DFT results

## SiGe in Imm2
GFN1-xTB (tight binding) results
mean atomic volume: 24.3 Å^3/atom

## monoclinic InAlS3 in #8
revPBE+D3(BJ) results
remark: doubtful: it includes the strain energy of another functional's geometry
enthalpy of formation: -0.92 eV per atom

## In2GeSiO7 in Cm, +2.4% biaxial strain in the (001) plane, other dimensions held
PBEsol results
strain-induced change in total energy: 12.02 meV/atom
average in-plane stress (tensile positive): 6.679 GPa

## TiNb3Cu6Al2 in P-3m1
PET-OMat-S (machine-learned potential) results
GH: 32.45 GPa
E_VRH: 90.74 GPa
single-crystal elastic constant C11: 222.6 GPa
single-crystal elastic constant C12: 123.6 GPa
single-crystal elastic constant C13: 98.72 GPa
single-crystal elastic constant C33: 246.7 GPa

## monoclinic In3Au5O4 in #8
rev-vdW-DF2 results
crystallographic density Dx: 9.927 g/cm³
nearest-neighbor distance averaged over all atoms: 2.093 Å
lattice parameter along the a axis: 6.610 Å
b-axis lattice constant: 6.893 Å
c lattice constant: 10.26 Å
conventional unit-cell parameter β: 94.21 °

## cubic Fe in #225
PBE results
density of states within about 0.2 eV of the Fermi energy: 1.614 states/eV per atom
⟨vF⟩: 3.768 10⁵ m/s

## monoclinic Ti2VMoN4 in #8, +1.2% biaxial strain in the (010) plane
PBE results
mean atomic volume: 9.7 Å^3/atom

## rhombohedral ordered In1.5Ga0.5O3 in #146
r2SCAN+rVV10 results
remark: doubtful: it includes the strain energy of another functional's geometry
enthalpy of formation: -1.96 eV per atom

## Zn2Cr2Ti2O9 in P-3c1
PBE+U results
enthalpy of formation: -2.61 eV per atom

## monoclinic TiVO4 in #8, +2.4% biaxial strain in the (010) plane
r2SCAN results
net magnetization: 0.17 μB/atom

## B20 NiSi in P213, -1% uniaxial strain along [001]
PBE results
density of states within about 0.2 eV of the Fermi energy: 0.345 states/eV per atom
strain-induced change in total energy: 0.281 meV/atom
uniaxial stress (tension positive): -0.834 GPa

## orthorhombic TaNb3As2P2 in #25, -1.2% uniaxial strain along [001]
PBEsol results
mean atomic volume: 16.2 Å^3/atom

## cubic Co in #225
EAM (force field) results
GH: 83.96 GPa
E_VRH: 220.5 GPa
total energy relative to the hexagonal close-packed (A3) phase: 6.18 meV/atom
measured: Young's modulus = 199.7 GPa (β (fcc), 298 K); Co (P63/mmc): shear modulus = 76.532 GPa

## GaSe, nanosheet, +1% uniaxial strain along a shortest lattice vector
LDA results
remark: without LO-TO splitting
highest-frequency Γ mode without LO–TO splitting: 315 cm^-1

## hexagonal BaZrNi10 in #191, -1% biaxial strain in the (0001) plane
PBE results
density of states within about 0.4 eV of the Fermi energy: 1.155 states/eV per atom
spin polarisation near the Fermi level: -33.66 %
highest spin moment of any atom: 0.396 Bohr magnetons
strain-induced change in total energy: 2.605 meV/atom
average in-plane stress (tensile positive): -2.714 GPa

## rhombohedral Hf4NbN5 in #166
rev-vdW-DF2 results
density of states within about 0.2 eV of the Fermi energy: 0.302 states/eV per atom

## Cd3ZnS4 in Cm, +1.2% uniaxial strain along [100]
PBEsol results
me*: 0.13 m_e

## PbSn4Te5 in I4/mmm
PET-OMAD-S (machine-learned potential) results
mean atomic volume: 31.5 Å^3/atom

## rhombohedral GeZnSi2O6 in #146
PBEsol results
crystallographic density Dx: 3.931 g/cm³
nearest-neighbor distance averaged over all atoms: 1.814 Å
lattice parameter along the a axis: 4.739 Å
c lattice constant: 18.91 Å
avg. NN distance at the Ge site (6 neighbors): 2.601 Å

## HfW2TiO8 in Cmmm, +1% uniaxial strain along [001], other dimensions held
PBE results
calculated bandgap: 0.00 eV

## TaN in P63mc
LDA results
density of states within about 0.2 eV of the Fermi energy: 0.214 states/eV per atom
⟨vF⟩: 3.375 10⁵ m/s
GH: 70.34 GPa
E_VRH: 194.5 GPa
total energy with respect to the P-62m structure: 476.8 meV/atom
Voigt-Reuss-Hill Poisson ratio ν_VRH: 0.383
measured: TaN (hcp): Young's modulus = 575.6 GPa

## PbSi3Ge4 in P3m1
SevenNet-0 (machine-learned potential) results
enthalpy of formation: 0.10 eV per atom

## LaPb2TaO6 in C2/m, -1.2% biaxial strain in the (001) plane
LAK results
calculated direct band gap: 2.581 eV

## tetragonal ordered Mg0.5Hg0.5S in #115, -3.6% biaxial strain in the (001) plane
HSE06@PBE results
calculated bandgap: 2.11 eV

## wurtzite CdO in P63mc
PBEsol results
crystallographic density Dx: 6.543 g/cm³
nearest-neighbor distance averaged over all atoms: 2.192 Å
lattice parameter along the a axis: 3.637 Å
c lattice constant: 5.688 Å
avg. NN distance at the Cd site (4 neighbors): 2.198 Å
measured: CdO (cubic, Fm-3m): density = 8150 kg/m³, or 8.15 g/cm³ (298 K)

## tetragonal Ba2TiRuO6 in #123, -0.5% biaxial strain in the (001) plane
TPSS results
remark: doubtful
net magnetization: 0.11 μB/atom

## Cd2ZnTe3 in P3m1
Stillinger-Weber (force field) results
GH: 20.12 GPa
E_VRH: 52.77 GPa
single-crystal elastic constant C11: 79.94 GPa
single-crystal elastic constant C12: 34.58 GPa
single-crystal elastic constant C13: 29.63 GPa
single-crystal elastic constant C33: 73.55 GPa

## orthorhombic Li4Cr3Mn3O12 in #22
r2SCAN results
net magnetization: 0.86 μB/atom

## rhombohedral Sc3AlO6 in #146
MACE-MPA-0 (machine-learned potential) results
GH: 89.80 GPa
E_VRH: 230.6 GPa
single-crystal elastic constant C11: 320.7 GPa
single-crystal elastic constant C12: 142.5 GPa
single-crystal elastic constant C13: 104.3 GPa
single-crystal elastic constant C33: 270.1 GPa

## orthorhombic LuRe2SiC in #63
PBE results
mean atomic volume: 15.4 Å^3/atom

## monoclinic ordered In0.25Ga0.75As in #9
GFN1-xTB (tight binding) results
mean atomic volume: 24.3 Å^3/atom

## orthorhombic GaB3N3P in #25, at 8 GPa
GLLB-SC results
direction-averaged hole mass mh (harmonic mean): 0.512 m_e